H-terminated Si(111) (one H per surface Si) after addition of 3.5 HF per nm², recoil ejection of H from the surface, outermost H atom with 1 H-Si bond to the surface, 4.511 eV recoil along the outward surface normal, 1.15 nm² cell, 0 K, single trajectory by r2SCAN molecular dynamics → largest force drawing H back toward the surface 2.77 eV/Å, height gained by the hydrogen atom at the force maximum 1.06 angstrom, θ$_{exit}$ (from the surface normal, as the H comes clear) 48 deg, surface-parallel component of the H kinetic energy at escape 0.29 eV, slab kinetic energy as the H atom clears the surface 0.07 eV, Δr$_{max}$ of the slab atoms as the ejected H comes clear 0.22 angstrom